First-principles data

Formula	Space group	Functional	Result
orthorhombic Al6Cu5Pd	Cmmm, orthorhombic	r²SCAN	average net Bader charge per Pd atom -2.39 e; average net Bader charge per Cu atom -1.41 e; average net Bader charge per Al atom 1.57 e
tetragonal CuPt2Zr	P4/mmm, tetragonal	r²SCAN	average net Bader charge per Zr atom 1.89 e; average net Bader charge per Pt atom -1.04 e; average net Bader charge per Cu atom 0.19 e
tetragonal PdSrBaO4	I4mm, tetragonal	r²SCAN	average net Bader charge per Ba atom 1.54 e; average net Bader charge per Sr atom 1.61 e; average net Bader charge per Pd atom 1.43 e; average net Bader charge per O atom -1.15 e
monoclinic InCu	C2/m, monoclinic	r²SCAN	average net Bader charge per Cu atom -0.23 e; average net Bader charge per In atom 0.23 e